First-principles data

vdW-DF-cx predicts that hexagonal Ti₃IrRhIn₃ (P6̄) has a V/N of 17.4 Å^3/atom.